DFT results

When an O atom (bonded to 4 In at 2.11 to 2.37 Å) in reduced-density amorphous InGaZnO4 (ρ = 5.24 g cm⁻³) (undefected host, quenched structure no. 8) is calculated with r2SCAN (remark: such values missed their lab check; a learned potential made the glass), the C_Q(¹⁷O) is -1.13 MHz and the EFG asymmetry parameter η is 0.85.